Calculated properties

According to r2SCAN on HSE06 geometries, the complex formed by a missing O atom and Ga substituting for Ti (v_O–Ga_Ti) in rutile O2Ti (charge +2, spin 1/2, about C1 symmetry, nucleus: Ti with 6 O at 1.90 to 2.01 Å, 4.44 Å from the atom with the most spin) (remark: in a test radical the isotropic part was over 25% off the all-electron value) has an A_iso(⁴⁷Ti) of -0.89 MHz and a dipolar hyperfine constant T for ⁴⁷Ti (A∥ = a_iso + 2T) of -0.18 MHz.